DFT results

- 4H-SiC [P63mc], F on C's site next to interstitial F, 4H polytype, charge +1, spin 1/2, on the quasi-cubic site of C, about C1 symmetry, nucleus: Si with 1 F at 1.80 Å and 3 C at 1.83 to 1.85 Å, 3.63 Å from the atom with the most spin: r2SCAN on HSE06 geometries (remark: probably depends on the cell's size; the isotropic part lacks core polarization) Si-29 contact hyperfine constant -53.4 MHz, axial component b of the ²⁹Si hyperfine tensor (A∥ = a + 2b) -18.4 MHz
- diamond cubic Si [Fd-3m], vacancy of Si next to interstitial O, charge -1, spin 1/2, about C2v symmetry, nucleus: Si with 4 Si at 2.36 to 2.37 Å, 3.97 Å from the atom with the most spin, mean of 2 alike: DFT-HSE06 (remark: rough, as it's sensitive to the k-mesh; the isotropic part lacks core polarization) Si-29 contact hyperfine constant -20.6 MHz, axial component b of the ²⁹Si hyperfine tensor (A∥ = a + 2b) -3.10 MHz
- Si2N2O [Cmc21], Fe on Si's site, charge -1, spin 5/2, about C1 symmetry, nucleus: Si with 1 O at 1.63 Å and 3 N at 1.67 to 1.74 Å, 2.98 Å from the atom with the most spin, mean of 2 alike: r2SCAN on HSE06 geometries (remark: the isotropic part lacks core polarization) Si-29 contact hyperfine constant -3.44 MHz, axial component b of the ²⁹Si hyperfine tensor (A∥ = a + 2b) -0.57 MHz
- β-silicon nitride [No. 176], Pt atom occupying a Si lattice site (PtSi), charge +1, spin 1/2, about Cs symmetry, nucleus: Si with 4 N at 1.72 to 1.73 Å, 3.15 Å from the atom with the most spin, mean of 2 alike: DFT-HSE06 (remark: the isotropic part lacks core polarization) Si-29 contact hyperfine constant -12.8 MHz, axial component b of the ²⁹Si hyperfine tensor (A∥ = a + 2b) -1.61 MHz
- α-quartz SiO2 [P3221], As on Si's site next to interstitial H, charge -1, spin 1/2, about C1 symmetry, nucleus: Si with 4 O at 1.58 to 1.63 Å, 2.94 Å from the atom with the most spin: DD-PBE0 on HSE06 geometries (remark: this charge is never the stable one; the isotropic part lacks core polarization) Si-29 contact hyperfine constant -21.0 MHz, axial component b of the ²⁹Si hyperfine tensor (A∥ = a + 2b) -1.78 MHz
- zircon-type hafnium silicate, vacancy on the Si sublattice (VSi), charge -1, spin 1/2, about C1 symmetry, nucleus: Si with 4 O at 1.63 Å, 2.91 Å from the atom with the most spin: r2SCAN on HSE06 geometries (remark: the isotropic part lacks core polarization) Si-29 contact hyperfine constant -0.14 MHz, axial component b of the ²⁹Si hyperfine tensor (A∥ = a + 2b) -0.49 MHz
- zinc-blende SiGe [F-43m], vacancy of Si, an ordered alloy, charge -3, spin 1/2, about C2v symmetry, nucleus: Si with 4 Ge at 2.40 Å, 6.23 Å from the atom with the most spin, mean of 4 alike: DFT-HSE06 (remark: the isotropic part lacks core polarization) Si-29 contact hyperfine constant -6.76 MHz, axial component b of the ²⁹Si hyperfine tensor (A∥ = a + 2b) -0.98 MHz